DFT results

According to PBEsol, bcc gallium in Im-3m has a density of states within about 0.2 eV of the Fermi level of 0.401 states/eV per atom and a mean Fermi velocity of 16.57 10⁵ m/s.
At the PBE level, Sc3Ta3Bi2 in Amm2 (at 2 GPa) shows a density of states within about 0.2 eV of the Fermi level of 0.988 states/eV per atom.
At the PBE level, RuSi2 in Fm-3m shows a density of states within about 0.2 eV of the Fermi level of 0.771 states/eV per atom.
At the r2SCAN level, CrWAs₂Cl₂ in P-6m2 shows a density of states within about 0.2 eV of the Fermi level of 0.571 states/eV per atom, a spin polarisation near the Fermi level of -12.40 % and a largest spin moment on one atom of 1.611 μB.